Ga2NP (R3m), (11-20) face, 5.3-Å-thick slab by PET-OMat-S (machine-learned potential) → surface energy per unit area 0.66 J m⁻²
rutile HfO2, (001) face, 8.0-Å-thick slab by r2SCAN meta-GGA (remark: doubtful: it includes the strain energy of another functional's geometry) → surface energy per unit area 2.31 J m⁻²
SnPb4S3Te2 (I4mm), (010) face, 6.2-Å-thick slab by PET-OMAD-S (machine-learned potential) → surface energy per unit area 0.14 J m⁻²
B4 MgO, (10-10) face, 14.3-Å-thick slab by DFT (PBEsol) → surface energy per unit area 1.41 J m⁻²; vs experimental value: MgO (Fm-3m): mean surface energy = 1 J/m² (298 K)
Pt2SeTe3 (Cm), (010) surface, 8.0 Å film by r2SCAN meta-GGA (remark: doubtful: it includes the strain energy of another functional's geometry) → surface energy per unit area 0.84 J m⁻²
bcc In, (001) face, 11.2-Å-thick slab by r2SCAN meta-GGA → surface energy per unit area 0.43 J m⁻²; vs experimental value: In (I4/mmm): mean surface energy = 0.63 J/m² (generally measured just below melting point)
ZnHgTe2 (R3m), (11-20) surface, 11.3 Å film by r2SCAN+rVV10 → surface energy per unit area 0.31 J m⁻²
ordered Cd0.4Hg0.4Zn0.2S (Imm2), (100) face, 6.1-Å-thick slab by rSCAN (remark: doubtful: it includes the strain energy of another functional's geometry) → surface energy per unit area 0.41 J m⁻²
SrSi2 (P4132), (001) surface, 6.5 Å film by MACE-MPA-0+D3(BJ) (machine-learned potential) → surface energy per unit area 0.98 J m⁻²
V2CaO6 (C2/m), (110) face, 10.3-Å-thick slab by CHGNet 0.3.0 (machine-learned potential) → surface energy per unit area 0.31 J m⁻²
clinopyroxene MgGeO3 (C2/c), (001) face, 7.7-Å-thick slab by DFT (PBE) → surface energy per unit area 1.23 J m⁻²
ordered Zr0.5Ti0.5Si2 (Amm2), (010) face, 7.2-Å-thick slab by DFT (PBE) → surface energy per unit area 1.90 J m⁻²
BiInNi2 (Pmn21), (100) face, 4.1-Å-thick slab by vdW-DF-cx (remark: doubtful: it includes the strain energy of another functional's geometry) → surface energy per unit area 1.08 J m⁻²
TiMoSi4 (F222), (110) surface, 8.1 Å film by DFT (PBE) (remark: doubtful: it includes the strain energy of another functional's geometry) → surface energy per unit area 2.29 J m⁻²
tetragonal LaC2 (I4/mmm), (100) face, 7.8-Å-thick slab by MACE-MPA-0 (machine-learned potential) → surface energy per unit area 1.12 J m⁻²
Zr4CN3 (C2/m), (010) face, 8.0-Å-thick slab by MACE-MPA-0 (machine-learned potential) → surface energy per unit area 2.49 J m⁻²
ordered SnS0.5Se0.5 (R-3m), (11-20) face, 6.2-Å-thick slab by DFT (PBEsol) → surface energy per unit area 0.55 J m⁻²
Ti2CN (P4/mmm), (110) face, 6.4-Å-thick slab by DFT (PBEsol) → surface energy per unit area 1.66 J m⁻²
W (Im-3m), (111) surface, 4.6 Å film by DFT (PBE) → surface energy per unit area 3.52 J m⁻²; vs experimental value: W (bcc, Im-3m): mean surface energy = 2.8 J/m²
Au (Fm-3m), (311) face, 6.2-Å-thick slab by EAM (force field) → surface energy per unit area 1.49 J m⁻²; vs experimental value: Au (Fm-3m): mean surface energy = 1.41 J/m² (at melting point, in vacuum, zero creep)
BaCsI3 (Pnma), (010) face, 10.5-Å-thick slab by PET-OMat-S (machine-learned potential) → surface energy per unit area 0.15 J m⁻²
c-Na3PS4, (001) face, 10.4-Å-thick slab by PBE+D3 (remark: doubtful: it includes the strain energy of another functional's geometry) → surface energy per unit area 0.51 J m⁻²
Mg2PBr (R3m), (11-20) face, 8.5-Å-thick slab by PET-MAD-S 1.6 (machine-learned potential) → surface energy per unit area 0.41 J m⁻²
NbYO4 (P2/c), (010) face, 10.8-Å-thick slab by DFT (PBE) (remark: doubtful: it includes the strain energy of another functional's geometry) → surface energy per unit area 1.29 J m⁻²